Simulation summary

Calculations on a Vac$_{O}$-Lu$_{Hf}$ pair in monoclinic HfO$_{2}$ (space group No. 14) (charge 0, spin 1/2, on the O site with 3 Hf at a mean 2.08 Å, about C1 symmetry, nucleus: O with 3 Hf at 2.10 to 2.26 Å and 1 Lu at 2.27 Å, 4.48 Å from the atom with the most spin) with PBEsol on HSE06 geometries yield an a$_{iso}$(¹⁷O) of -9.29 MHz, a ¹⁷O dipolar hyperfine coupling T (A∥ = a$_{iso}$ + 2T) of -3.53 MHz, a ¹⁷O quadrupolar coupling constant C$_{Q}$ of 1.36 MHz and a net spin within the atom's Voronoi cell of 0.050 electrons.

With PBEsol on HSE06 geometries, we obtain for the point defect Au$_{Ga}$ in β-Ga$_{2}$O$_{3}$ (space group No. 12) (charge -1, spin 1/2, on the Ga site with 6 O at a mean 2.00 Å, about C1 symmetry, nucleus: O with 3 Ga at 1.85 to 2.08 Å and 1 Au at 2.17 Å, 2.17 Å from the atom with the most spin) an a$_{iso}$(¹⁷O) of -52.5 MHz, a ¹⁷O dipolar hyperfine coupling T (A∥ = a$_{iso}$ + 2T) of -17.9 MHz, a ¹⁷O quadrupolar coupling constant C$_{Q}$ of -1.79 MHz and a net spin within the atom's Voronoi cell of 0.112 electrons.

With PBEsol on HSE06 geometries, we obtain for a F$_{i}$-Cl$_{O}$ pair in baddeleyite (ZrO$_{2}$) (charge -1, spin 1/2, on the O site with 3 Zr at a mean 2.09 Å, about C1 symmetry, nucleus: O with 4 Zr at 2.13 to 2.23 Å, 2.17 Å from the atom with the most spin) an a$_{iso}$(¹⁷O) of 1.60 MHz, a ¹⁷O dipolar hyperfine coupling T (A∥ = a$_{iso}$ + 2T) of -2.54 MHz, a ¹⁷O quadrupolar coupling constant C$_{Q}$ of -0.83 MHz and a net spin within the atom's Voronoi cell of 0.033 electrons.

Calculations on the point defect Pd$_{Zn}$ in wurtzite ZnO (space group No. 186) (charge +2, spin 1, about C3v symmetry, nucleus: O with 4 Zn at 1.94 to 1.98 Å, 4.97 Å from the atom with the most spin, mean of 6 alike) with PBEsol on HSE06 geometries yield an a$_{iso}$(¹⁷O) of -1.30 MHz, a ¹⁷O dipolar hyperfine coupling T (A∥ = a$_{iso}$ + 2T) of -1.55 MHz, a ¹⁷O quadrupolar coupling constant C$_{Q}$ of -0.42 MHz and a net spin within the atom's Voronoi cell of 0.018 electrons.